First-principles data

Q: What does r2SCAN molecular dynamics give for one impact of a neutral 25 eV Kr atom on pristine monoclinic HfO2(-111) (incident along the normal, aimed at a point 0.1 Å from the highest Hf atom, on a line that passes 1.69 Å from O at the top and 0.10 Å from Hf 0.9 Å below the top, slab at 0 K, depths below the host's highest atom, negative above it) (remark: one trajectory, not a mean)?
A: The projectile depth d(t = 58.7 fs) is -0.91 Å, the projectile depth d(t = 76.7 fs) is -1.49 Å, the projectile depth d(t = 94.4 fs) is -2.09 Å and the projectile depth d(t = 112.7 fs) is -2.71 Å.

Task: estimate the r2SCAN molecular dynamics result for one impact of a neutral 15 eV Ar atom on (2×1)-reconstructed Si0.5Ge0.5(100) surface with every dimer atom capped by a single Cl (incident along the normal, on a line that passes 0.53 Å from Cl 2.0 Å above the top and 1.22 Å from Ge at the top, slab at 0 K, depths below the host's highest atom, negative above it) (remark: one trajectory, not a mean).
Answer: projectile depth d(t = 1.3 fs) -5.68 Å, projectile depth d(t = 8.9 fs) -5.03 Å, projectile depth d(t = 16.6 fs) -4.38 Å, projectile depth d(t = 25 fs) -3.74 Å, projectile depth d(t = 29.2 fs) -3.50 Å and projectile depth d(t = 41.7 fs) -3.21 Å

Task: estimate the r2SCAN molecular dynamics result for one impact of a neutral 25 eV He atom on bare (100) face of W (incident along the normal, on a line that passes 0.93 Å from W at the top and 1.44 Å from W 1.5 Å below the top, slab at 0 K, depths below the host's highest atom, negative above it) (remark: one trajectory, not a mean).
Answer: projectile depth d(t = 12.5 fs) 0.12 Å, projectile depth d(t = 14.6 fs) 0.44 Å, projectile depth d(t = 22 fs) 1.38 Å, projectile depth d(t = 55.8 fs) 4.78 Å, projectile depth d(t = 112.9 fs) 4.24 Å and projectile depth d(t = 186.1 fs) 4.79 Å

Task: estimate the r2SCAN molecular dynamics result for one impact of a neutral 25 eV Ar atom on α-cristobalite SiO2(101) with 4.9 × 10¹⁴ F atoms/cm² (incident along the normal, on a line that passes 0.67 Å from F 0.9 Å above the top and 1.21 Å from Si 0.6 Å below the top, slab at 0 K, depths below the host's highest atom, negative above it) (remark: one trajectory, not a mean).
Answer: projectile depth d(t = 54.7 fs) -0.71 Å, projectile depth d(t = 102.6 fs) -0.95 Å, projectile depth d(t = 122.7 fs) -1.45 Å, projectile depth d(t = 141.4 fs) -1.99 Å and projectile depth d(t = 177.4 fs) -3.10 Å